Computed values

| compound | case | theory | remark | result |
|---|---|---|---|---|
| hydroxylated m-ZrO2(-111), bridging OH coverage 4.5 nm⁻² | full inhibitor layer of butanethiol (bound by BuSH + OH* → C4H9S* + H2O), 1.33 nm² cell, 3.0 molecules per nm² | rev-vdW-DF2//r2SCAN+rVV10 | r2SCAN+rVV10 missed its lab check on layers' densities and losses | mean reaction energy per molecule -0.23 eV; reaction energy of putting back the most weakly held molecule -0.05 eV |
| low-density a-InGaZnO4 model with ρ = 4.75 g·cm⁻³ | In atom (bonded to 4 O at 2.03 to 2.16 Å), defect-free, quenched sample 1 | r2SCAN with semicore states | such values missed their lab check, which had only other elements; a learned potential made the glass | quadrupole coupling C_Q of ¹¹⁵In -400 MHz |
| tetragonal P4mm KNbO3(001) ferroelectric capacitor with V(001) electrodes under short-circuit boundary conditions | 17 cation planes thick, ending in NbO2, bcc V strained to fit the film, abrupt single-domain model | spin-polarized r2SCAN+rVV10 on geometries relaxed without spin | the same calculation in r2SCAN+rVV10 missed its lab check; the electrode is strained by up to 5.8%; sensitive to spin; carriers spilled into the film in r2SCAN+rVV10, so barriers and fields reflect a pinned band edge, not the interface; includes any change in the interface's bonding | change in the electron barrier on polarization switching (pointing away from the electrode minus toward it) 0.63 eV |
| a-In-Zn-O (In:Zn = 1:3) containing an O_i defect | at a site where it rests at charge 0 as a peroxide ion, with O bonded to Zn at 1.98 Å, Zn at 2.04 Å, Zn at 2.42 Å, and O bonded to Zn at 1.98 Å, Zn at 2.04 Å, Fermi level at the conduction band minimum, against ½O2 | HSE06 hybrid DFT | a learned potential made the glass; not checked against measurements, and a related check on crystals missed; a single hole may be bound too weakly; one site in one model | formation energy (charge -1) 1.06 eV |